Computed values

the aqueous cleavage of the Si-Si bond of SiF-Si at a corner of a ten-atom cage cut from silicon and capped with H, as on a (111) face (a cluster model of silicon) by OH⁻ with N(CH3)4⁺, 3 further explicit waters, etchant at 1 mol/L, its parts already together, associative path by ωB97M-V/SMD//B3LYP-D4 (remark: this method missed its lab check) → Gibbs free energy barrier at 25 °C (largest rise from the reactants or any preceding minimum) 42.2 kJ mol⁻¹, per-bond log10 TST rate (rate in s⁻¹) for 1 M preassociated etchant at T = 25 °C 5.4